DFT results

Tm2Mn3Si5 (P4/mnc, #128), (110) face, outermost layer Tm, subsurface Si and Mn and, on the other side, outermost layer Mn, subsurface Si / r²SCAN / average surface energy: 1.80 J m-2 / mean direction-averaged surface stress (tensile positive): 1.3 N/m
AuNbS2 (P-6m2, #187), (10-11) face, outermost layer Au, subsurface S and, on the other side, outermost layer Nb, subsurface S / r²SCAN / average surface energy: 1.27 J m-2 / mean direction-averaged surface stress (tensile positive): 0.7 N/m
NbMnP (Pnma, #62), (100) face, outermost layer half a plane of P, subsurface P and, on the other side, outermost layer half a plane of P, subsurface Mn / r²SCAN / average surface energy: 2.25 J m-2 / mean direction-averaged surface stress (tensile positive): 2.5 N/m
Mg5Pd6Si (Cmmm, #65), (021) face, outermost layer half a plane of Pd, subsurface Mg and, on the other side, outermost layer half a plane of Pd, subsurface Mg, Pd and Mg / r²SCAN / average surface energy: 1.34 J m-2 / mean direction-averaged surface stress (tensile positive): 1.3 N/m
Hf2ZrAl (P4/mmm, #123), (101) face, outermost layer HfAl, subsurface HfZr and, on the other side, outermost layer HfZr, subsurface HfAl / r²SCAN / average surface energy: 2.11 J m-2 / mean direction-averaged surface stress (tensile positive): 2.0 N/m
YRu4B4 (I41/acd, #142), (101) face, outermost layer Ru, subsurface B and, on the other side, outermost layer Ru, subsurface B and YB / r²SCAN / average surface energy: 2.47 J m-2 / mean direction-averaged surface stress (tensile positive): 1.2 N/m
CaRu2Ge2 (I4/mmm), (001) surface, ending in Ge over 2 Ru and, on the other side, ending in Ca over Ge / r²SCAN / average surface energy: 1.18 J m-2 / mean direction-averaged surface stress (tensile positive): 0.0 N/m
Sc2Rh5P2 (P4/mmm), (101) surface, ending in Sc over P and, on the other side, ending in P over 2 Rh / r²SCAN / average surface energy: 2.21 J m-2 / mean direction-averaged surface stress (tensile positive): 1.9 N/m
Ni4TiGeO8 (F-43m, #216), (111) face, outermost layer half a plane of Ni, subsurface 4 O and Ti and, on the other side, outermost layer half a plane of Ni, subsurface 4 O and Ge / r2SCAN+U / average surface energy: 2.06 J m-2 / occupied surface-state energy relative to the VBM: 0.33 eV / bulk CBM minus lowest unoccupied surface-state energy: 1.91 eV / mean direction-averaged surface stress (tensile positive): -1.1 N/m
CaAl2SiO6 (C2, #5), (010) face, outermost layer 2 O, subsurface Ca / r²SCAN / average surface energy: 1.64 J m-2 / mean direction-averaged surface stress (tensile positive): 1.1 N/m
SrRh2F11 (I4/mcm, #140), (110) face, outermost layer RhF4, subsurface F and, on the other side, outermost layer 4 F, subsurface Rh2F4 / r²SCAN / average surface energy: 0.34 J m-2 / mean direction-averaged surface stress (tensile positive): 0.2 N/m
ordered W0.5Mo0.5F3 (R-3, #148), (01-12) face, outermost layer half a plane of F, subsurface 2 F and WMo / r2SCAN+U / average surface energy: 0.83 J m-2 / occupied surface-state energy relative to the VBM: 0.19 eV / bulk CBM minus lowest unoccupied surface-state energy: 2.09 eV / mean direction-averaged surface stress (tensile positive): 0.5 N/m
Sr21In8Pb7 (Fm-3m), (111) surface, ending in In over Sr and, on the other side, ending in 3 Sr over 3 Sr and 3 Pb / r²SCAN / average surface energy: 0.64 J m-2 / mean direction-averaged surface stress (tensile positive): 0.4 N/m
Sr2Zn2Sb2O (P63/mmc, #194), (0001) face, outermost layer SrO, subsurface Zn and, on the other side, outermost layer Zn, subsurface Sb / r²SCAN / average surface energy: 0.57 J m-2 / mean direction-averaged surface stress (tensile positive): 0.9 N/m
RbCuCl3 (rubidium copper trichloride) (C2/c, #15), (001) face, outermost layer Cl, subsurface Cu and, on the other side, outermost layer Rb, subsurface Cl / r²SCAN / average surface energy: 0.23 J m-2 / mean direction-averaged surface stress (tensile positive): 0.2 N/m
Sc5AsSe4 (Immm, #71), (001) face, outermost layer ScSe, subsurface ScSe and, on the other side, outermost layer Se, subsurface Sc / r²SCAN / average surface energy: 0.89 J m-2 / mean direction-averaged surface stress (tensile positive): 1.1 N/m